Computed values

| Compound | Case | Theory | Remark | Net s spin on the atom (in its PAW sphere) [electrons] | Net p spin on the atom (in its PAW sphere) [electrons] |
|---|---|---|---|---|---|
| a-InGaZnO$_{4}$ (low density, 5.24 g/cc) | O atom (neighbours Ga at 1.89 Å (which has 4 O), In at 2.07 Å (5 O), In at 2.26 Å (4 O); 3.91 Å from the defect) at an O vacancy holding one H (charge 0; as H on metal; the missing O was bonded to 2 In and 2 Zn; nearest metals In at 2.1 Å, Zn at 2.4 Å, In at 2.4 Å, Zn at 2.6 Å and Ga at 4.1 Å) | HSE06 on r²SCAN geometries | a learned potential made the glass; this form is never the stable one in HSE06 | 0.008 | 0.058 |